Compound & Symmetry & Theory & Result \\
\hline
AuGd4LiO8 & Cmmm, orthorhombic & DFT-r2SCAN & Neel temperature 8.9 K; mean field temperature 15 K; Curie Weiss temperature -21 K; magnon bandwidth 1.1 meV; fastest magnon speed 0.32 km/s \\
Ga2Rh3Y & P6/mmm, hexagonal & DFT-r2SCAN & interband ε2 (0.5 eV) 67; interband ε2 (0.75 eV) 41; interband ε2 (1 eV) 50; interband ε2 (1.25 eV) 33; interband ε2 (1.5 eV) 21; interband ε2 (2 eV) 20 \\
ZnIr3La2Sb4 & P-4m2, tetragonal & DFT-r2SCAN & quadrupole coupling size (Zn) 10.3 MHz; highest NQR line (Zn) 3.09 MHz \\
RhBiCaO6 & P-31c, trigonal & DFT-r2SCAN & mean Bader charge (Ca) 1.67 e; mean Bader charge (Bi) 2.51 e; mean Bader charge (Rh) 1.87 e; mean Bader charge (O) -1.01 e \\
C11H9FN2O2 & P-1, triclinic & r²SCAN+rVV10 & electron density of states mass 7.4 m_e; effective density of conduction states at 300 K 5e+20 per cm³; distance to the next conduction band 0.25 eV; hole mass 5.0 m_e; hole density of states mass 4.9 m_e; effective density of valence states at 300 K 2.7e+20 per cm³ \\
Te2Se & P6_3/mmc, hexagonal & DFT-HSE06 & calculated band gap with spin-orbit coupling 0.00 eV \\
PtRh3Co & Cmcm, orthorhombic & DFT-r2SCAN & energy of formation 0.00 eV per atom \\
CoVP & Pnma, orthorhombic & DFT-r2SCAN & elastic constant (C11) 370 GPa; elastic constant (C12) 139 GPa; elastic constant (C13) 114 GPa; elastic constant (C22) 351 GPa; elastic constant (C23) 125 GPa; elastic constant (C33) 451 GPa \\
Ca4YIn5 & P4/mmm & DFT-r2SCAN & resistivity times mean free path along worst axis 20.3 ×10⁻¹⁶ Ω m² \\
CoMgSc2C & P4/mmm, tetragonal & DFT-r2SCAN & interband ε2 (3 eV) 10; interband ε2 (5 eV) 6.4 \\
Rb2Na4P6O18·6H2O & P-1 & DFT-r2SCAN & nearest neighbours (H–O) 0.97 Å; nearest neighbours (P–O) 1.48 Å; nearest neighbours (Na–O) 2.31 Å; nearest neighbours (Rb–O) 2.94 Å \\
PbRa4Te5 & I4/mmm, tetragonal & r²SCAN+rVV10 & volume 44.6 Å³ per atom \\